formula; symmetry; system; theory; remark; defect formation energy [eV]
scandium aluminum nitride (Sc₇AlN₈); P2/m, #10; Va_Sc⁰ center (site 3 of 5), 32-atom host supercell, chemical potentials taken from the elemental phases; PBEsol; doubtful; 9.84
intermetallic AuAg₂; I4₁/amd, #141; Va_Ag⁰ center (next to 8 Ag and 4 Au), 24-atom supercell, Ag-rich conditions; r²SCAN+SOC; doubtful: it includes the strain energy of another functional's geometry; 0.84
intermetallic Mg₆LaSc; P4/mmm, #123; Sc_La⁰ center, 32-atom host supercell, chemical potentials taken from the elemental phases; r²SCAN+D3(BJ); -; 0.41
Hf₅Ge₃N; P6₃/mcm, #193; Va_Ge⁰ center, 36-atom host supercell, chemical potentials taken from the elemental phases; PBEsol; -; 3.66